First-principles data

Ir (Fm-3m), free-standing 1.11 nm thick (111) film, 5 atomic layers, with 7.8 O atoms/nm² adsorbed in an ordered layer on the top face, 300 K, current along [10-1] / PBEsol + non-self-consistent spin-orbit coupling on rescaled r2SCAN geometries (remark: not checked against measurements) / Sharvin conductance per unit width with EF shifted by -0.2 eV 18.4 G₀/nm / Sharvin conductance per unit width with EF shifted by -0.1 eV 18.3 G₀/nm / Sharvin conductance per unit width with EF shifted by +0.1 eV 17.8 G₀/nm / Sharvin conductance per unit width with EF shifted by +0.2 eV 16.3 G₀/nm